At the EDIP (force field) level, Si (space group Ia-3) (+1.5% biaxial strain in the (001) plane) shows a frequency of the lowest Γ-point optical mode (negative values denote imaginary frequencies) of 65.88 1/cm.
At the DFT-LDA level, AgAuCa₂ (space group #225) shows a frequency of the lowest Γ-point optical mode (negative values denote imaginary frequencies) of 57.82 1/cm.
At the DFT (PBEsol) level, Bi₂Pd₃Te₂ (space group #166) shows a frequency of the lowest Γ-point optical mode (negative values denote imaginary frequencies) of -39.20 1/cm.
According to DFT (PBEsol), TeSe₅ (space group #1) (uniaxial ε_[001] = -3%, ε⊥ = 0) has a frequency of the lowest Γ-point optical mode (negative values denote imaginary frequencies) of 58.75 1/cm.